Relaxed structures from a DFT study of As on Ga's site near the interface of Al2O3 on In0.5Ga0.5As(110)

They can include metastable forms and reference structures, such as a clean host or a free molecule. Learned potentials proposed many of the starting structures, and made any amorphous part.

A periodic cell (Al60As55Ga29H4In24O90), relaxed in r2SCAN:
262
Lattice="11.849 0 0 0 12.4576 0 0.4713 -0.3127 30.4117" pbc="T T T"
As 1.649 4.135 0.117
As 1.625 8.242 0.171
As 7.327 8.261 0.154
As 1.635 12.449 0.3
As 7.799 4.152 0.431
Ga 3.088 6.2 0.469
Ga 9.049 1.903 0.637
Ga 8.875 6.466 0.649
Ga 8.901 10.035 0.678
Ga 2.764 2.109 0.841
Ga 2.732 10.307 0.804
As 7.698 12.287 0.782
H 8.512 12.288 2.06
In 0.202 4.138 2.32
In 0.27 8.223 2.42
In 6.101 4.18 2.499
As 10.424 6.211 2.539
In 6.043 8.218 2.453
In 0.166 12.376 2.481
As 10.471 2.039 2.612
As 4.441 2.131 2.615
As 4.413 6.176 2.571
As 4.391 10.267 2.607
As 10.448 10.252 2.55
In 5.827 12.412 2.69
As 1.66 4.127 4.545
Ga 9.009 10.32 4.544
Ga 8.988 2.024 4.631
As 7.654 4.116 4.617
Ga 3.092 6.157 4.641
Ga 9.028 6.194 4.618
As 1.712 8.233 4.621
As 7.627 8.246 4.566
As 1.699 12.398 4.631
As 7.596 -0.047 4.656
Ga 3.028 2.069 4.672
Ga 3.054 10.314 4.694
As 10.405 10.333 6.594
As 10.36 2.035 6.704
As 4.391 2.082 6.738
In 0.131 4.1 6.675
In 6.065 4.109 6.72
As 4.408 6.138 6.717
As 10.367 6.162 6.708
In 0.139 8.203 6.73
In 6.005 8.197 6.658
As 4.458 10.333 6.713
In 0.142 0.002 6.754
In 5.987 0.024 6.755
As 8.193 10.326 7.673
Ga 3.064 10.328 8.749
As 1.703 -0.051 8.845
As 7.625 0.012 8.839
Ga 3.058 2.032 8.842
Ga 9.086 2.053 8.832
As 1.696 4.106 8.792
As 7.656 4.092 8.816
Ga 9.093 6.131 8.836
Ga 3.054 6.189 8.79
As 7.626 8.163 8.773
As 1.687 8.264 8.829
As 10.214 10.351 10.655
As 4.478 6.179 10.808
As 4.461 10.326 10.79
As 4.463 2.023 10.899
As 10.408 2.015 10.913
In 6.064 4.098 10.913
In 11.992 4.095 10.914
As 10.428 6.196 10.916
In 6.061 8.269 10.917
In 11.902 8.404 10.926
In 11.914 12.29 10.932
In 6.044 -0.066 10.982
Ga 9.052 10.364 12.79
As 1.774 -0.081 12.937
Ga 3.124 6.185 12.871
As 1.766 8.26 12.913
Ga 3.159 10.325 12.881
As 7.643 -0.031 13.035
Ga 3.133 1.999 13.021
Ga 8.987 2.04 12.962
As 1.795 4.095 12.958
As 7.619 4.119 13.025
Ga 9.007 6.179 12.958
As 7.669 8.262 12.97
In 11.87 -0.112 14.878
As 10.282 10.296 14.876
As 4.602 10.397 14.872
As 10.47 2.053 14.964
In 12.058 4.106 15.043
As 4.395 6.176 14.979
As 10.455 6.183 14.997
In 6.03 8.222 15.036
In 11.973 8.342 14.964
In 6.007 4.093 15.134
As 4.471 1.997 15.161
In 6.26 -0.002 15.312
Ga 2.632 6.468 16.692
Ga 3.06 10.338 16.745
As 1.623 -0.083 16.932
Ga 8.933 10.275 16.929
Ga 2.814 2.034 17.023
As 7.93 3.852 16.984
Ga 9.036 6.037 17.005
As 7.585 8.069 17.17
As 1.422 8.508 17.168
Ga 9.591 1.8 17.281
As 1.516 4.267 17.326
As 7.829 -0.003 17.449
H 4.035 10.49 17.986
H 7.188 3.988 18.3
O 3.605 6.627 18.331
O 10.339 9.975 18.292
O 10.821 2.807 18.448
O 3.412 1.437 18.908
O 9.986 5.536 18.857
O 10.47 0.47 19.052
O 4.989 4.049 19.143
Al 11.348 4.423 19.086
Al 10.987 11.332 19.209
Al 2.11 0.131 19.293
Al 3.797 5.267 19.402
Al 3.866 7.829 19.587
Al 7.043 8.426 19.614
O 5.165 9.009 19.577
Al 9.743 9.087 19.724
O 8.05 9.857 19.684
O 0.794 11.169 19.738
O 8.766 7.646 19.882
Al 11.171 1.808 19.961
Al 4.031 2.668 20
O 6.27 11.548 20.068
O 2.784 4.067 20.242
O 1.111 1.352 20.277
Al 9.007 6.011 20.253
Al 4.856 10.598 20.321
O 3.2 11.267 20.257
O 5.941 2.283 20.425
Al 6.251 3.999 20.399
O 0.718 5.688 20.42
O 2.303 8.35 20.364
O 7.354 5.372 20.541
O 4.521 6.48 20.534
Al 1.887 10.094 20.541
O 10.946 3.592 20.737
O 11.288 8.524 20.671
Al 6.317 0.657 20.762
O 10.069 10.728 20.768
Al 8.103 11.182 20.764
Al 0.791 7.38 20.902
O 8.047 0.507 21.114
O 6.696 7.93 21.391
Al 1.666 4.599 21.501
Al 5.941 6.304 21.612
O 10.673 1.182 21.698
O 3.551 2.131 21.686
Al 1.86 1.771 21.804
O 5.453 4.481 21.926
O 9.831 5.915 21.875
Al 11.177 9.938 21.976
O 5.245 0.395 22.083
O 4.974 10.168 22.1
Al 9.013 1.391 22.235
Al 10.215 4.182 22.245
O 1.185 9.953 22.159
O 7.756 10.467 22.395
O 1.141 3.186 22.534
Al 6.451 9.239 22.545
O 8.744 3.126 22.61
O 2.626 5.425 22.726
O 0.569 7.067 22.717
O 1.419 0.484 22.97
Al 4.824 1.957 23.003
Al 10.627 7.139 23.002
Al 11.471 0.407 23.066
O 5.199 6.579 23.182
O 10.416 8.867 23.182
Al 4.756 11.585 23.237
Al 4.326 5.013 23.345
O 11.032 11.228 23.302
O 8.934 0.422 23.719
O 11.129 4.367 23.732
Al 1.961 9.649 23.719
O 2.888 8.167 23.831
O 6.45 1.949 23.897
Al 1.961 6.606 23.92
Al 7.951 11.368 23.948
Al 7.594 3.286 24.111
O 4.274 3.402 24.057
O 3.207 10.876 24.139
O 4.092 0.717 24.168
O 6.13 8.727 24.182
O 6.252 11.666 24.196
Al 0.467 2.98 24.315
O 11.183 1.541 24.381
Al 4.524 7.639 24.408
Al 2.348 0.554 24.496
O 10.122 6.698 24.624
Al 10.71 10.024 24.6
O 6.925 4.742 24.654
O 3.596 6.016 24.92
O 0.691 9.666 24.915
O 2.062 2.225 24.974
O 8.855 10.254 24.958
Al 9.504 1.264 25.234
Al 5.995 0.648 25.279
Al 11.23 5.322 25.27
O 8.821 2.906 25.352
O 0.903 6.386 25.395
Al 3.692 2.783 25.593
O 12.088 3.829 25.875
Al 6.549 8.507 25.899
O 2.053 -0.214 26.047
O 7.712 0.456 25.968
Al 3.325 11.013 25.975
O 7.517 7.006 26.069
O 4.816 8.172 26.131
Al 9.267 7.022 26.152
O 5.018 1.797 26.348
Al 6.847 5.305 26.284
O 4.929 11.463 26.318
O 10.768 10.318 26.374
Al 3.778 5.603 26.651
O 2.989 3.981 26.753
O 10.189 5.638 26.765
O 2.518 9.7 26.829
Al 0.651 9.941 26.768
Al 8.976 10.094 26.785
O 10.082 1.405 26.887
O 7.13 9.814 26.93
O 5.372 5.426 27.083
Al 1.179 6.813 27.141
Al 8.98 3.044 27.155
Al 1.32 3.664 27.276
O 9.445 8.363 27.278
O 2.896 6.955 27.44
O 7.731 4.306 27.481
Al 3.735 8.558 27.525
O 12.145 8.271 27.579
Al 7.914 0.337 27.732
Al 5.753 10.729 27.703
Al 1.758 0.311 27.825
O 0.941 1.964 27.825
O 0.734 5.272 27.956
O 0.497 11.45 27.962
O 9.068 11.462 27.978
Al 4.961 1.21 28.094
Al 11.083 1.847 28.248
O 6.278 -0.127 28.311
O 3.392 0.553 28.25
O 8.03 1.989 28.274
O 10.399 3.497 28.321
Al 10.848 5.202 28.354
O 4.732 9.577 28.494
Al 10.66 8.245 28.612
Al 10.719 11.476 28.776
Al 6.941 3.324 28.852
O 5.42 2.573 29.038
O 10.5 6.601 29.352
O 10.69 0.698 29.506
O 10.571 9.806 29.471
H 4.638 5.894 29.741

A periodic cell (Al60As55Ga29H4In24O90, charge +1, net moment 1 μB), relaxed in r2SCAN:
262
Lattice="11.849 0 0 0 12.4576 0 0.4713 -0.3127 30.4117" pbc="T T T"
As 1.625 4.105 0.136
As 1.609 8.219 0.177
As 7.353 8.276 0.167
As 1.602 12.407 0.321
As 7.826 4.162 0.437
Ga 3.067 6.167 0.476
Ga 9.073 1.922 0.651
Ga 8.892 6.479 0.669
Ga 8.92 10.057 0.726
Ga 2.709 10.279 0.835
As 7.718 12.3 0.805
Ga 2.721 2.068 0.867
H 8.511 12.317 2.096
In 0.205 4.104 2.355
In 0.258 8.2 2.428
In 6.03 8.182 2.441
In 6.108 4.124 2.484
In 0.139 12.331 2.507
As 10.47 2.009 2.65
As 4.424 2.088 2.62
As 4.426 6.119 2.559
As 10.427 6.179 2.565
As 4.388 10.232 2.62
As 10.419 10.216 2.661
In 5.819 12.376 2.696
As 7.637 4.037 4.621
As 1.675 4.061 4.577
Ga 3.133 6.079 4.644
Ga 9.017 6.108 4.634
As 1.783 8.155 4.571
As 7.605 8.165 4.565
Ga 8.896 10.269 4.629
As 1.69 12.334 4.645
Ga 8.984 1.95 4.667
Ga 3.036 1.991 4.697
Ga 3.068 10.268 4.716
As 7.546 12.362 4.697
In 0.148 8.131 6.588
In 6.001 8.205 6.632
As 10.374 10.235 6.638
In 6.027 4.01 6.706
In 11.925 4.001 6.661
As 4.445 6.093 6.737
As 10.343 6.084 6.717
In 11.943 12.374 6.734
As 4.409 1.948 6.756
As 10.303 1.942 6.771
As 4.455 10.305 6.757
In 6.09 -0.072 6.905
Ga 8.868 1.825 8.838
Ga 3.024 1.958 8.81
As 7.592 3.926 8.813
As 1.643 4.01 8.782
Ga 8.954 5.958 8.794
Ga 3.034 6.076 8.767
As 7.576 8.029 8.774
As 1.67 8.149 8.751
As 9.8 9.079 8.76
Ga 3.06 10.201 8.794
As 1.702 12.301 8.796
As 7.774 12.122 8.856
In 6.044 -0.087 10.762
As 4.437 6.052 10.806
As 4.449 10.261 10.844
In 11.933 12.333 10.845
As 4.369 1.913 10.897
As 10.286 1.904 10.931
In 5.996 3.954 10.887
In 11.921 3.954 10.893
As 10.327 6.036 10.887
In 11.978 8.101 10.888
In 5.989 8.163 10.899
As 10.334 10.206 10.904
Ga 3.117 6.004 12.873
Ga 8.927 5.987 12.93
As 1.77 8.083 12.914
Ga 3.119 10.176 12.909
Ga 8.786 10.244 12.856
As 1.723 12.23 12.925
Ga 3.056 1.883 12.988
Ga 8.923 1.866 13.023
As 7.542 3.941 13.023
As 1.708 3.958 12.963
As 7.576 8.084 12.971
As 7.46 12.318 13.004
In 11.82 8.08 14.803
As 10.271 10.157 14.774
In 11.887 12.195 14.905
As 4.376 6.017 14.994
As 10.319 5.958 14.968
As 4.42 10.141 15.036
As 4.388 1.9 15.147
As 10.434 1.864 15.055
In 12.013 3.963 15.076
In 6.004 8.059 15.076
In 6.006 3.939 15.173
In 5.998 12.263 15.229
Ga 2.575 6.33 16.658
Ga 2.704 9.924 16.79
Ga 8.991 10.056 16.859
Ga 2.795 1.967 17.033
As 1.642 12.219 16.991
As 7.937 3.7 17.073
Ga 9.029 5.915 17.071
As 1.046 8.157 17.095
As 7.914 12.278 17.089
As 7.59 7.954 17.205
As 1.503 4.172 17.329
Ga 9.719 1.784 17.437
O 3.569 6.696 18.247
H 3.478 9.509 18.204
O 10.383 10.04 18.257
H 7.203 3.807 18.394
O 10.889 2.898 18.51
O 3.422 1.501 18.905
O 9.987 5.575 18.876
O 10.466 0.573 18.984
O 4.998 4.157 19.113
Al 11.399 4.527 19.167
Al 11.034 11.418 19.152
Al 2.146 0.186 19.327
Al 3.838 5.414 19.401
Al 3.883 8.043 19.37
Al 7.09 8.526 19.629
O 5.29 9.151 19.554
O 8.097 9.969 19.643
Al 9.795 9.181 19.718
O 0.811 11.251 19.787
O 8.818 7.748 19.884
Al 11.208 1.896 20.004
Al 4.038 2.78 19.974
O 6.317 11.703 19.982
O 2.811 4.194 20.221
O 3.262 11.315 20.191
O 1.137 1.42 20.283
Al 9.016 6.108 20.267
O 2.306 8.417 20.295
Al 4.944 10.705 20.34
O 5.96 2.385 20.409
Al 6.263 4.108 20.37
O 0.699 5.744 20.389
O 4.572 6.69 20.415
O 7.365 5.477 20.51
Al 1.936 10.151 20.531
O 11.33 8.624 20.647
O 10.113 10.832 20.731
Al 6.348 0.767 20.775
O 10.966 3.663 20.785
Al 8.167 11.272 20.762
Al 0.818 7.455 20.864
O 8.088 0.608 21.087
O 6.759 8.03 21.396
Al 1.688 4.685 21.496
Al 5.922 6.439 21.559
O 10.693 1.23 21.677
O 3.577 2.22 21.659
Al 1.892 1.855 21.812
O 5.426 4.619 21.861
O 9.845 6.002 21.88
Al 11.23 10.028 21.955
O 5.259 0.465 22.065
O 5.032 10.263 22.093
Al 9.04 1.477 22.239
O 1.24 10.027 22.151
Al 10.221 4.275 22.271
O 7.795 10.569 22.381
O 1.172 3.272 22.528
O 8.763 3.206 22.616
Al 6.502 9.324 22.555
O 2.651 5.518 22.706
O 0.596 7.134 22.683
O 1.448 0.562 22.964
Al 4.84 2.031 22.995
Al 10.66 7.222 23.003
Al 11.501 0.483 23.062
O 5.202 6.688 23.14
O 10.452 8.951 23.15
Al 4.78 11.664 23.242
Al 4.354 5.107 23.328
O 11.067 11.304 23.286
O 8.967 0.5 23.711
O 11.158 4.457 23.737
Al 1.994 9.726 23.72
O 2.914 8.244 23.829
O 6.47 2.018 23.881
Al 1.987 6.688 23.91
O 4.301 3.485 24.03
Al 7.981 11.454 23.958
O 4.109 0.792 24.148
Al 7.607 3.357 24.12
O 3.245 10.945 24.137
O 6.168 8.808 24.181
O 6.279 11.745 24.184
Al 0.494 3.066 24.315
O 11.206 1.629 24.362
Al 4.553 7.722 24.398
Al 2.371 0.636 24.497
O 6.926 4.813 24.65
O 10.163 6.794 24.63
Al 10.737 10.094 24.584
O 3.635 6.088 24.904
O 0.717 9.739 24.904
O 8.882 10.322 24.946
O 2.091 2.309 24.959
Al 9.531 1.34 25.234
Al 6.014 0.708 25.289
Al 11.265 5.408 25.277
O 8.839 2.978 25.35
O 0.938 6.466 25.39
Al 3.721 2.873 25.578
O 12.119 3.908 25.874
Al 6.581 8.577 25.9
O 2.083 -0.137 26.042
O 7.743 0.514 25.955
Al 3.355 11.089 25.976
O 7.552 7.079 26.063
O 4.845 8.249 26.119
Al 9.302 7.103 26.163
O 5.028 1.867 26.336
Al 6.874 5.381 26.284
O 4.961 11.55 26.306
O 10.792 10.382 26.356
Al 3.807 5.681 26.642
O 3.016 4.06 26.743
O 10.223 5.715 26.767
O 2.542 9.776 26.821
Al 0.67 10.009 26.764
Al 9.009 10.164 26.783
O 10.115 1.478 26.881
O 7.16 9.891 26.922
O 5.4 5.513 27.08
Al 1.208 6.887 27.146
Al 9.01 3.119 27.155
Al 1.348 3.733 27.278
O 9.473 8.438 27.295
O 2.925 7.033 27.429
O 7.759 4.38 27.479
Al 3.762 8.633 27.512
O 12.168 8.343 27.583
Al 7.945 0.401 27.726
Al 5.782 10.804 27.696
Al 1.778 0.377 27.82
O 0.964 2.028 27.815
O 0.768 5.343 27.958
O 0.512 11.518 27.955
O 9.103 11.528 27.98
Al 4.974 1.28 28.092
O 6.304 -0.051 28.3
O 3.41 0.61 28.269
Al 11.107 1.914 28.252
O 8.057 2.055 28.258
O 10.427 3.567 28.317
Al 10.881 5.271 28.359
O 4.759 9.651 28.477
Al 10.688 8.309 28.634
Al 6.969 3.386 28.846
Al 10.745 11.535 28.803
O 5.443 2.65 29.015
O 10.526 6.661 29.362
O 10.71 0.765 29.512
O 10.596 9.866 29.506
H 4.604 5.869 29.737

A periodic cell (Al60As55Ga29H4In24O90, charge -1, net moment 1 μB), relaxed in r2SCAN:
262
Lattice="11.849 0 0 0 12.4576 0 0.4713 -0.3127 30.4117" pbc="T T T"
As 7.308 8.422 0.146
As 1.645 4.217 0.161
As 1.613 8.347 0.169
As 1.649 0.11 0.286
As 7.603 4.396 0.444
Ga 3.063 6.3 0.495
Ga 9.085 2.341 0.648
Ga 8.798 6.583 0.63
As 7.804 0.057 0.703
Ga 8.876 10.199 0.653
Ga 2.712 10.413 0.823
Ga 2.793 2.21 0.879
H 8.698 0.158 1.923
In 0.104 0.065 2.427
In 0.194 4.243 2.365
In 0.22 8.338 2.403
In 6.026 8.332 2.439
In 6.02 4.309 2.537
As 10.382 6.313 2.515
In 5.94 0.03 2.565
As 4.477 2.186 2.637
As 4.373 6.311 2.606
As 4.401 10.396 2.599
As 10.416 10.377 2.559
As 10.439 2.191 2.71
As 1.701 0.059 4.567
As 7.605 0.05 4.635
As 1.679 4.231 4.57
As 7.639 4.211 4.618
Ga 9.015 6.286 4.609
As 1.703 8.342 4.592
As 7.623 8.349 4.558
Ga 8.987 10.429 4.577
Ga 8.999 2.128 4.704
Ga 3.045 2.154 4.668
Ga 3.073 6.278 4.665
Ga 3.047 10.428 4.666
In 6.032 8.312 6.649
As 10.412 10.428 6.59
In 0.136 0.064 6.659
In 6.019 0.055 6.714
As 4.414 2.126 6.738
In 0.102 4.181 6.661
In 6.043 4.189 6.705
As 4.424 6.249 6.724
As 10.351 6.255 6.706
In 0.107 8.321 6.654
As 4.449 10.409 6.707
As 10.353 2.107 6.776
As 1.706 0.015 8.77
As 7.553 0.166 8.832
Ga 3.057 2.107 8.816
Ga 9.01 2.131 8.844
As 1.679 4.171 8.777
As 7.626 4.16 8.81
Ga 3.053 6.243 8.774
Ga 9.005 6.193 8.791
As 7.591 8.198 8.762
As 1.688 8.325 8.755
Ga 3.072 10.393 8.753
As 8.983 10.421 8.769
As 4.425 6.205 10.83
As 4.474 10.369 10.785
In 6.003 0.035 10.93
In 11.991 0.025 10.874
As 4.403 2.091 10.919
As 10.357 2.078 10.924
In 6.037 4.142 10.896
In 11.973 4.141 10.893
As 10.366 6.216 10.885
In 6.03 8.262 10.855
In 11.98 8.289 10.865
As 10.41 10.388 10.945
As 1.771 -0.05 12.94
Ga 3.098 6.194 12.889
As 1.758 8.286 12.919
Ga 3.161 10.351 12.854
Ga 8.9 10.388 12.892
As 7.578 0.024 13.023
Ga 3.105 2.047 13.034
Ga 8.976 2.065 12.986
As 1.744 4.125 12.97
As 7.598 4.144 13.018
Ga 8.997 6.201 12.96
As 7.61 8.258 12.951
In 11.852 -0.102 14.866
As 10.256 10.306 14.893
As 4.581 10.408 14.868
As 10.448 2.056 14.987
As 4.379 6.176 14.991
As 10.436 6.194 15.002
In 6.002 8.228 15.041
In 11.952 8.35 14.957
In 6.004 4.103 15.137
In 12.03 4.112 15.055
As 4.453 2.016 15.171
In 6.234 0.011 15.323
Ga 2.614 6.45 16.699
Ga 3.043 10.329 16.741
As 1.604 -0.093 16.929
Ga 2.801 2.021 17.029
As 7.925 3.842 16.989
Ga 9.026 6.027 17.009
Ga 8.913 10.267 16.954
As 7.571 8.058 17.171
As 1.407 8.497 17.161
Ga 9.584 1.778 17.302
As 1.499 4.251 17.331
As 7.807 -0.008 17.463
H 4.022 10.472 17.978
H 7.169 3.999 18.293
O 3.59 6.597 18.336
O 10.333 9.951 18.297
O 10.821 2.776 18.458
O 3.407 1.408 18.902
O 9.986 5.507 18.861
O 10.467 0.437 19.059
O 4.989 4.015 19.139
Al 11.347 4.395 19.098
Al 10.987 11.3 19.221
Al 2.108 0.098 19.292
Al 3.797 5.233 19.403
Al 3.868 7.797 19.591
Al 7.043 8.396 19.617
O 5.162 8.98 19.574
Al 9.748 9.052 19.73
O 8.057 9.824 19.688
O 0.798 11.134 19.735
O 8.766 7.611 19.878
Al 11.17 1.775 19.973
Al 4.032 2.632 20.002
O 6.277 11.509 20.068
O 2.783 4.031 20.235
O 1.112 1.316 20.277
Al 9.007 5.978 20.257
Al 4.859 10.566 20.329
O 3.202 11.231 20.253
O 5.945 2.241 20.409
Al 6.253 3.958 20.395
O 0.716 5.647 20.416
O 2.303 8.314 20.359
O 7.355 5.333 20.539
O 4.528 6.446 20.529
Al 1.889 10.058 20.543
O 10.941 3.556 20.742
O 11.293 8.487 20.666
Al 6.321 0.618 20.763
O 10.078 10.689 20.776
Al 8.107 11.143 20.775
Al 0.794 7.339 20.905
O 8.051 0.467 21.121
O 6.696 7.893 21.387
Al 1.667 4.556 21.5
Al 5.944 6.262 21.61
O 10.675 1.142 21.704
O 3.553 2.092 21.683
Al 1.862 1.727 21.81
O 5.45 4.439 21.915
O 9.831 5.877 21.876
Al 11.185 9.893 21.987
O 5.239 0.35 22.073
O 4.98 10.127 22.098
Al 9.015 1.35 22.246
O 1.194 9.907 22.16
Al 10.21 4.141 22.251
O 7.769 10.417 22.397
O 1.139 3.145 22.527
Al 6.455 9.199 22.548
O 8.742 3.085 22.607
O 2.635 5.379 22.717
O 0.575 7.019 22.712
O 1.415 0.439 22.966
Al 4.826 1.905 23.01
Al 10.635 7.091 23.01
Al 11.466 0.364 23.079
O 5.208 6.529 23.179
O 10.421 8.818 23.182
Al 4.758 11.544 23.241
Al 4.335 4.961 23.349
O 11.043 11.18 23.311
O 8.948 0.375 23.723
O 11.132 4.323 23.728
Al 1.979 9.598 23.723
O 2.901 8.11 23.821
O 6.456 1.894 23.889
Al 1.97 6.551 23.919
Al 7.968 11.323 23.952
Al 7.592 3.233 24.117
O 4.28 3.35 24.055
O 3.221 10.824 24.133
O 4.089 0.667 24.158
O 6.132 8.681 24.179
O 6.27 11.627 24.176
Al 0.469 2.931 24.316
O 11.181 1.496 24.392
Al 4.531 7.581 24.407
Al 2.346 0.508 24.495
O 6.91 4.692 24.634
O 10.128 6.643 24.624
Al 10.724 9.975 24.613
O 3.603 5.954 24.914
O 0.689 9.585 24.897
O 2.067 2.184 24.952
O 8.88 10.21 24.954
Al 6.006 0.581 25.3
Al 9.491 1.218 25.258
Al 11.237 5.268 25.274
O 8.821 2.867 25.351
O 0.914 6.326 25.387
Al 3.694 2.728 25.594
O 12.093 3.779 25.867
Al 6.56 8.438 25.892
O 2.064 -0.257 26.037
O 7.729 0.415 25.974
Al 3.345 10.986 25.983
O 7.526 6.942 26.053
O 4.845 8.066 26.13
Al 9.275 6.958 26.155
O 5.028 1.751 26.34
Al 6.851 5.246 26.271
O 4.967 11.426 26.281
O 10.794 10.266 26.396
O 2.982 3.922 26.749
Al 3.784 5.535 26.65
O 2.568 9.6 26.744
Al 0.704 9.832 26.746
O 10.206 5.588 26.768
Al 8.973 10.031 26.778
O 10.061 1.374 26.911
O 7.135 9.752 26.904
O 5.376 5.33 27.078
Al 1.192 6.735 27.139
Al 8.995 2.999 27.171
Al 1.309 3.593 27.277
O 9.452 8.306 27.26
O 2.908 6.888 27.44
O 7.75 4.276 27.466
Al 3.758 8.49 27.507
O 12.154 8.186 27.56
Al 5.779 10.691 27.681
Al 7.96 0.306 27.758
O 0.952 1.905 27.82
Al 1.762 0.23 27.876
O 0.647 11.243 27.93
O 9.074 11.39 27.941
O 0.736 5.21 27.957
Al 4.976 1.156 28.092
O 3.43 0.441 28.2
O 6.302 -0.17 28.292
Al 11.086 1.759 28.312
O 8.008 1.975 28.285
O 10.415 3.446 28.314
Al 10.85 5.147 28.369
O 4.744 9.541 28.448
Al 10.666 8.187 28.603
Al 10.807 11.327 28.622
Al 6.915 3.32 28.84
O 5.403 2.536 29.028
O 10.482 6.558 29.346
O 10.933 0.428 29.361
O 10.578 9.737 29.445
H 4.621 5.995 29.773
